When Ba3Sr(O2)4 (Cmmm) (element: O) is calculated with r2SCAN-L, the average σ_iso(¹⁷O) is -43 ppm and the range of ¹⁷O NMR shieldings across sites is 44 ppm.